{"compound": "dissociation step *CNH → *NH + *C on the (111) facet of Mo", "method": "RPBE//rev-vdW-DF2", "remark": "not checked against measurements", "ΔE of reaction with adsorbates at infinite separation [eV]": -0.36}
{"compound": "Ru(0001) surface reaction between an adsorbed hfac ligand and NH3* that produces H(hfac)* and NH2*", "system": "Hhfac: hexafluoroacetylacetone (enol), hfac: hexafluoroacetylacetonate", "method": "r2SCAN+rVV10//rev-vdW-DF2", "remark": "not checked against measurements", "ΔE of reaction with adsorbates at infinite separation [eV]": 0.32}